r²SCAN predicts that Mg2CdZnS4 (P3m1) (on the lattice of Mg2CdZnSe4) has a hole effective mass mh* harmonically averaged over directions of 0.619 m₀.
rev-vdW-DF2 predicts that ZrS2 (Pca21) has a hole effective mass mh* harmonically averaged over directions of 0.379 m₀.
GGA-PBE gives Hf3ZrSe8 (P-4m2) (remark: doubtful: the gap is so narrow that the bands may be inverted) a hole effective mass mh* harmonically averaged over directions of 0.268 m₀.
optB88-vdW gives Al8Se5S3 (Pm) a hole effective mass mh* harmonically averaged over directions of 0.476 m₀.